LiIrSn4 intermetallic (I4/mcm, no. 140), electrons by r2SCAN with spin–orbit coupling (remark: The undoped crystal's own electrons and holes change the coefficient by 10 μV/K or more up to 10²¹ per cm³ at 300 K, up to 10²¹ at 600 K and up to 10²¹ at 900 K, and the second set's often at heavier doping and lower temperature too. Those values hang on the overlap, and on giving electrons and holes the same relaxation time. HSE06 gives these bands no gap) -> 600 K Seebeck coefficient when doped to 1e+18 carriers per cubic centimeter -19 uV/K, 600 K Seebeck coefficient when doped to 1e+19 carriers per cubic centimeter -19 uV/K, 600 K Seebeck coefficient when doped to 1e+20 carriers per cubic centimeter -23 uV/K, 600 K Seebeck coefficient when doped to 1e+21 carriers per cubic centimeter -37 uV/K
copper germanide (Cu4Ge) (I4/m, no. 87) by DFT (r2SCAN) -> plasma frequency 7.2 eV, rms Fermi velocity 0.96 ×10⁶ m/s, logarithmic average phonon frequency ω_log 15 meV, α²F(ω)/ω-weighted RMS phonon energy 17 meV, λ⟨(ħω)²⟩ 83 meV², phonon energy ħω where cumulative λ(ω) reaches λ/2 15 meV